DFT results

* rhombohedral Rb3Ag3P2(0001) [R-3m, #166]: r²SCAN+rVV10 (remark: may be polar) surface energy 0.51 J/m2
* tetragonal Li2MgGeTe4(114) [I-4, #82]: r²SCAN+rVV10 (remark: may be polar) surface energy 0.51 J/m2